[optB88-vdW] ZrAuIn (F-43m), (110) face, 15.9 Å film: work function φ = 4.32 eV
[HSE06] Ni5GaAs (P4/mmm), Co incorporated on the As sublattice, 1 in 4 (remark: doubtful): substitution energy E_sub = 2.68 eV
[mBEEF] HfZrVN3 (Imm2): density of states within about 0.2 eV of the Fermi energy = 0.179 states/eV per atom, spin polarization near EF = -27.15 %, maximum site-projected spin moment = 2.226 μ_B
[HSE06@PBE] zinc-blende CdSe (F-43m): theoretical VBM–CBM gap = 1.40 eV [experiment: band gap 1.7 eV (sphalerite, 300 K, direct)]
[r2SCAN] Pd (Fm-3m): cell parameter a = 3.908 Å, density = 11.84 g/cm³, mean nearest-neighbour distance = 2.764 Å, closest atom–atom distance = 2.764 Å [experiment: a = 3.89 Å (cubic), density 12 g/cm³ (cubic, 293 K)]
[DSH] WMo3S6Te2 (Pm), neutral Te vacancy (next to 3 Mo), 24-atom cell: theoretical largest energy gap near the Fermi level = 0.578 eV, theoretical HOMO-LUMO gap = 0.578 eV
[WC] VIrRh4 (Cmmm): theoretical VBM–CBM gap = 0.00 eV
[HSE06] InSn3 (I4/mmm): theoretical VBM–CBM gap = 0.00 eV